Computed values

rev-vdW-DF2//r2SCAN+rVV10 gives an inhibitor layer of isopropanol (bound by iPrOH → C3H7O* + H*, opening a bond of the surface) on amorphous SiO2 with 4.1 OH per nm² (1.45 nm² cell) (remark: r2SCAN+rVV10 missed its lab check on layers' densities and losses; one more molecule would fit; one patch of a glass that a learned potential made; sensitive to the site; the slab has a lower form; this layer may not form) a reaction energy per added molecule (from 0.7 to 1.4 per nm²) of -1.15 eV and a reaction energy per added molecule (from 1.4 to 2.1 per nm²) of -0.45 eV.